Simulation summary

ScRuFe2O6 (space group R3) was studied in PBEsol, where its length of lattice vector a equals 5.043 Å, its c equals 14.12 Å, its ρ_calc equals 5.667 g/cm3, its mean nearest-neighbour distance equals 1.950 Å, its min. O–1NN distance equals 1.903 Å and its first-shell O bond distance (max.) equals 2.167 Å.

Si5C4Ge (space group P3m1) was studied in rVV10, where its length of lattice vector a equals 3.080 Å, its c equals 16.15 Å, its ρ_calc equals 3.267 g/cm3 and its mean nearest-neighbour distance equals 1.957 Å.

Co3Pd (space group C2/m) (spins ferromagnetic) was studied in PBEsol, where its length of lattice vector a equals 8.382 Å, its cell length b equals 2.567 Å, its c equals 4.404 Å, its ρ_calc equals 10.12 g/cm3, its mean nearest-neighbour distance equals 2.457 Å and its interaxial angle β in the conventional cell equals 101.2 deg.

Within r²SCAN, PdPb2 (space group I4/mcm) is found to have a length of lattice vector a of 6.939 Å, a c of 5.907 Å, a ρ_calc of 12.16 g/cm3, a mean nearest-neighbour distance of 2.976 Å, a min. Pd–1NN distance of 2.953 Å and a first-shell Pd bond distance (max.) of 2.988 Å. In the lab, it shows a = 6.849, c = 5.833 Å (CuAl2 type, X-ray diffraction).

SnSi3O8 (space group P3m1) was studied in PBE, where its length of lattice vector a equals 5.464 Å, its c equals 9.196 Å, its ρ_calc equals 2.312 g/cm3 and its mean nearest-neighbour distance equals 1.640 Å.

ThPt2Ge2 (space group P4/nmm) was studied in r²SCAN, where its length of lattice vector a equals 4.388 Å, its c equals 9.898 Å, its ρ_calc equals 13.37 g/cm3 and its mean nearest-neighbour distance equals 2.646 Å.

Within PBE, InGaAsSb (space group Pmm2) is found to have a length of lattice vector a of 4.359 Å, a cell length b of 4.388 Å, a c of 6.214 Å, a ρ_calc of 5.327 g/cm3, a mean nearest-neighbour distance of 2.625 Å and a min. Ga–1NN distance of 2.571 Å.

SnGeSe4 (space group P21/c) (-0.8% uniaxial strain along [010]) was studied in PBEsol, where its length of lattice vector a equals 6.774 Å, its cell length b equals 6.596 Å, its c equals 6.930 Å, its ρ_calc equals 5.471 g/cm3, its mean nearest-neighbour distance equals 2.563 Å and its min. Ge–1NN distance equals 2.759 Å.